Computed values

Q: What does r2SCAN+rVV10 give for amorphous Ge0.29Si0.21Te0.42Se0.08 (remark: a learned potential made the glass)?
A: The mean Born charge (Ge) is 1.47 e, the mean Born charge (Se) is -1.74 e, the mean Born charge (Si) is 1.28 e and the mean Born charge (Te) is -1.30 e.

Task: estimate the r2SCAN+rVV10 result for amorphous SiAlOxNy (Si:Al = 90:10, O:N = 80:20) (remark: a learned potential made the glass).
Answer: mean Born charge (Al) 2.75 e, mean Born charge (N) -2.01 e, mean Born charge (O) -1.72 e and mean Born charge (Si) 3.19 e

Q: What does r2SCAN+rVV10 give for amorphous Ge0.4Se0.26S0.34 (remark: a learned potential made the glass)?
A: The mean Born charge (Ge) is 2.32 e, the mean Born charge (S) is -1.67 e and the mean Born charge (Se) is -1.38 e.

Q: What does r2SCAN+rVV10 give for amorphous Ge0.21As0.26Te0.43Se0.1 (remark: a learned potential made the glass)?
A: The mean Born charge (As) is 0.52 e, the mean Born charge (Ge) is 2.08 e, the mean Born charge (Se) is -1.70 e and the mean Born charge (Te) is -0.90 e.

Task: estimate the r2SCAN+rVV10 result for amorphous Zn76Mg24 oxide (remark: a learned potential made the glass).
Answer: mean Born charge (Mg) 1.97 e, mean Born charge (O) -2.00 e and mean Born charge (Zn) 2.01 e

Q: What does r2SCAN+rVV10 give for amorphous Si0.48Se0.52 (remark: a learned potential made the glass)?
A: The mean Born charge (Se) is -1.25 e and the mean Born charge (Si) is 1.36 e.

Task: estimate the r2SCAN+rVV10 result for amorphous Hf50Al39Si11 oxide (remark: a learned potential made the glass).
Answer: mean Born charge (Al) 2.96 e, mean Born charge (Hf) 4.70 e, mean Born charge (O) -2.15 e and mean Born charge (Si) 3.42 e

Q: What does r2SCAN+rVV10 give for (Bi₂O₃)₀.₄₄₇(ZrO₂)₀.₃₇₄(Ta₂O₅)₀.₁₇₉ glass (remark: a learned potential made the glass)?
A: The mean Born charge (Bi) is 4.18 e, the mean Born charge (O) is -2.61 e, the mean Born charge (Ta) is 5.94 e and the mean Born charge (Zr) is 5.22 e.